At the DFT (r2SCAN) level, the cobalt nickel silicide CoNiSi (Pnma, orthorhombic) shows a heat of formation of -0.42 eV/atom. In experiments on CoFe2O4 (Fd-3m), the formation enthalpy is -1089 kJ/mol, or -1.6119 eV/atom (298 K). At the r2SCAN+U level, spinel CoFe2O4 shows a heat of formation of -1.59 eV/atom. According to PBE0, CrO6SmTe (P-31c, trigonal) has a heat of formation of -2.23 eV/atom. According to DFT-PBEsol, the gadolinium zinc gallium germanide GdZnGaGe2 (P3m1, trigonal) has a heat of formation of -0.43 eV/atom. According to DFT (r2SCAN), the chromium silicide Cr5Si (Cmmm, orthorhombic) has a heat of formation of -0.06 eV/atom. According to DFT (r2SCAN), CaCu2O4 (I41/a) has a heat of formation of -1.50 eV/atom. At the DFT (r2SCAN) level, the titanium tantalum silicide TiTaSi (Fmmm, orthorhombic) shows a heat of formation of -0.69 eV/atom. According to DFT (r2SCAN), the holmium nickel silicide Ho2NiSi (Amm2, orthorhombic) has a heat of formation of -0.68 eV/atom.